Simulation summary

Calculations on a neutral Fe vacancy (site 2 of 2) in KFeSSe in P2 (48-atom cell) with DFT-HSE06 yield a computed largest eigenvalue gap in the neighborhood of the Fermi level of 1.254 eV, a computed HOMO-LUMO gap of 0.369 eV, a total magnetic moment per cell of 4 Bohr magnetons and a max. atomic spin moment m_s of 3.665 Bohr magnetons.